DFT results

[r2SCAN] β-NV2 (space group #162), dilute solid solution of yttrium: heat of solution of Y on V's site = 1.78 eV, heat of solution of Y on V's site at saturation = 3.02 eV, change of volume by one atom of Y on V's site = 11.4 Å³, binding energy of Y on V's site with a vacancy = 0.55 eV